## SiO2-covered Si(001) strained by 1.5% in biaxial compression, interstitial O (charge -1; spin moment 1 μB; 4.1 Å into the amorphous SiO2 from the interface; nearest its centre are O at 0.0 Å, Si at 1.6 Å and Si at 1.6 Å) in a stack
PBEsol on HSE06 geometries results
remark: atoms' shifts narrowly missed their lab check; one small model of the interface; includes a wider rearrangement of the stack; atoms move off their sites; a lower structure may be missing
defect-induced initial-state Si 2p binding-energy shift for one atom 1.6 Å from the defect center (lower-valued of 2 site types at that distance): -0.42 eV
defect-induced Si 2p XPS binding energy shift in the initial-state approximation for the one atom of the higher-valued of 2 types located 1.6 Å from the center of the defect: -0.30 eV
defect-induced chemical shift of the oxygen 1s binding energy (initial state, one atom, 3rd highest value among 3 environments at 2.6 Å from the defect centre): -0.52 eV
change in O 1s binding energy on introducing the defect (initial-state model, single-atom value, 2nd highest among 3 kinds of site 2.6 Å from the defect centre): -0.30 eV
initial-state O 1s binding-energy shift caused by the defect (mean over 2 atoms 2.6 Å from the defect's centre, the highest in value of 3 sorts there): -0.20 eV
defect-induced initial-state O 1s binding-energy shift for one atom 2.7 Å from the defect center (lower-valued of 2 site types at that distance): -0.72 eV